First-principles data

Task: estimate the DFT (r2SCAN) result for L21 SmAg2In.
Answer: bulk modulus K 83 GPa